H-covered Ge(110) surface, apart from the reacting sites, reaction SiH2Cl* → SiH* + HCl(g) (elimination from an adsorbed fragment; the group's Cl leaves with one of its own H atoms) at two bonded surface atoms (Ge-SiH2Cl and Ge-H), 1.36 nm² supercell | transition-state theory on RPBE//r²SCAN+rVV10 (remark: not checked against measurements; the products lie above the transition state) | log k (base 10, s⁻¹), 300 °C -6.0 | log k (base 10, s⁻¹), 400 °C -3.1 | log k (base 10, s⁻¹), 500 °C -1.0
hydrogen-passivated silicon (001) 2×1 surface having SB steps without rebonded edge atoms, reaction BCl3(g) + H* → BCl2* + HCl(g) (exchange with a surface group; the two bonds swap partners) at a surface Si atom at a step's edge, 4.73 nm² supercell | transition-state theory on r²SCAN+rVV10 (remark: not checked against measurements) | log₁₀ of the first-order rate constant for reaction from the adsorbed state, in s⁻¹, at 800 °C 3.1
α-cristobalite SiO2(101) with 4.9 single silanols per nm², reaction O-WF5* + ZnEt2 → O-WEtF4* + ZnEtF (ligand swap with a co-reactant; following O-H* + WF6 → O-WF5* + HF; the grafted W is bonded to one O of the surface), 1.63 nm² cell | transition-state theory on r²SCAN+rVV10 (remark: not checked against measurements; a higher saddle may lie on the way; the products lie above the transition state) | log₁₀ of the first-order rate constant for reaction from the adsorbed state, in s⁻¹, at 100 °C 4.9 | log₁₀ of the first-order rate constant for reaction from the adsorbed state, in s⁻¹, at 200 °C 6.3 | log₁₀ of the first-order rate constant for reaction from the adsorbed state, in s⁻¹, at 300 °C 7.2 | log₁₀ of the first-order rate constant for reaction from the adsorbed state, in s⁻¹, at 400 °C 7.9
Si(001)-(2×1), bare except at the reaction site, reaction SiH2Cl* → SiHCl* + H* (decomposition of an adsorbed fragment; the group's H moves to a surface Si atom that is three or more bonds from its site, and its Si atom bonds to a surface Si atom that is two bonds from its site) at the two atoms of one dimer (Si-SiH2Cl and Ge-Cl), 2.36 nm² supercell | transition-state theory on rev-vdW-DF2//r²SCAN+rVV10 (remark: r2SCAN+rVV10 missed its lab check on barriers; a bare dimer is flat rather than buckled in some state; a spin crossing wasn't calculated; its electronic state is in doubt) | log k (base 10, s⁻¹), 400 °C 5.9 | log k (base 10, s⁻¹), 600 °C 7.5 | log k (base 10, s⁻¹), 800 °C 8.5 | log k (base 10, s⁻¹), 1000 °C 9.2
clean Si(001)-2×1 at an in-plane strain of +1.5%, reaction Sb (second layer) + Si (top layer) → Sb (top layer) + Si (second layer) (direct exchange between the top two layers; the two bonded atoms swap places directly, with no adatom or vacancy to help), 2.44 nm² supercell | transition-state theory on RPBE//r²SCAN+rVV10 (remark: not checked against measurements; a bare dimer is flat rather than buckled in some state; its electronic state is in doubt; on this stretched face a flat dimer may be lower) | log k (base 10, s⁻¹), 400 °C 6.7 | log k (base 10, s⁻¹), 600 °C 8.2 | log k (base 10, s⁻¹), 800 °C 9.2 | log k (base 10, s⁻¹), 1000 °C 9.8
otherwise hydrogen-covered silicon (001)-(2×1) surface, reaction SiHCl3(g) → SiHCl2* + Cl* (dissociative adsorption; SiHCl2 goes to the Si atom and Cl to the Ga atom) at the two atoms of one dimer (bare Si and bare Ga), 2.36 nm² supercell | transition-state theory on HSE06-D3(BJ)//r²SCAN+rVV10 (remark: r2SCAN+rVV10 missed its lab check on barriers) | log₁₀ of the first-order rate constant for reaction from the adsorbed state, in s⁻¹, at 800 °C 9.8 | log₁₀ of the first-order rate constant for reaction from the adsorbed state, in s⁻¹, at 1000 °C 10.1
otherwise clean Si(001)-2×1, reaction H* + H* → H2(g) (recombinative desorption) at the two atoms of one dimer (Si-H and C-H), 2.36 nm² cell | transition-state theory on r²SCAN+rVV10 (remark: this method missed its lab check on barriers) | log k (base 10, s⁻¹), 400 °C -6.4 | log k (base 10, s⁻¹), 600 °C -1.8 | log k (base 10, s⁻¹), 800 °C 1.1 | log k (base 10, s⁻¹), 1000 °C 3.1
β-Si3N4(0001) substrate with reactive-site densities of 6.0 NH2/nm² and 6.0 NH/nm², reaction N-H* + SiMe3(NHSiMe3) → N-SiMe3* + SiMe3(NH2) (first ligand exchange), 1.50 nm² supercell | transition-state theory on HSE06-D3(BJ)//r²SCAN+rVV10 (remark: r2SCAN+rVV10 missed its lab check on barriers) | log₁₀ of the first-order rate constant for reaction from the adsorbed state, in s⁻¹, at 100 °C -17.0 | log₁₀ of the first-order rate constant for reaction from the adsorbed state, in s⁻¹, at 200 °C -11.0 | log₁₀ of the first-order rate constant for reaction from the adsorbed state, in s⁻¹, at 300 °C -7.1 | log₁₀ of the first-order rate constant for reaction from the adsorbed state, in s⁻¹, at 400 °C -4.4
OH-terminated α-Al2O3(0001) with a bridging-OH coverage of 15.3 per nm², reaction O-H* + SiH4 → O-SiH3* + H2 (first ligand exchange), 1.37 nm² supercell | transition-state theory on ωB97M-V//r²SCAN+rVV10 (remark: r2SCAN+rVV10 missed its lab check on barriers) | log₁₀ of the first-order rate constant for reaction from the adsorbed state, in s⁻¹, at 300 °C -3.2 | log₁₀ of the first-order rate constant for reaction from the adsorbed state, in s⁻¹, at 400 °C -1.0
hydroxylated monoclinic HfO2(001), with 7.6 bridging OH per nm², reaction O-H* + Si2Cl6 → O-Si(SiCl3)Cl2* + HCl (first ligand exchange; SiCl3 = trichlorosilyl), 1.06 nm² cell | transition-state theory on r²SCAN+rVV10 (remark: this method missed its lab check on barriers; a higher saddle may lie on the way; a lower path may exist) | log₁₀ of the first-order rate constant for reaction from the adsorbed state, in s⁻¹, at 100 °C -12.1 | log₁₀ of the first-order rate constant for reaction from the adsorbed state, in s⁻¹, at 200 °C -6.8 | log₁₀ of the first-order rate constant for reaction from the adsorbed state, in s⁻¹, at 300 °C -3.3 | log₁₀ of the first-order rate constant for reaction from the adsorbed state, in s⁻¹, at 400 °C -0.8